Q: What does HSEsol give for CaPbSe₂ (P4/mmm, #123)?
A: The calculated smallest valence-to-conduction band gap at the same k-point is 1.010 eV.

Q: What does DFT (PBEsol) give for Ga₂Sc₃N₅ (R3m, #160) (with the lattice vectors of Ga₂Al₃N₅) (remark: without LO-TO splitting)?
A: The maximum zone-center phonon frequency (no LO-TO splitting) is 868 cm⁻¹.